Calculated properties

| formula | case | theory | remark | quadrupole coupling C_Q of ¹⁷O [MHz] | field-gradient asymmetry η |
|---|---|---|---|---|---|
| a-InGaZnO4 at a low density of 4.75 g/cm³ | O atom (neighbours Ga at 1.79 Å (which has 4 O), In at 2.09 Å (5 O), In at 2.21 Å (4 O); 2.82 Å from the defect) at an O vacancy (charge 0; the missing O was bonded to 1 In, 1 Ga and 1 Zn; nearest metals In at 1.5 Å, Zn at 1.7 Å, Ga at 2.7 Å, Zn at 2.9 Å and Zn at 3.5 Å) | LAK on r2SCAN geometries | such values missed their lab check; a learned potential made the glass; includes a lasting rearrangement of the glass | 4.11 | 0.61 |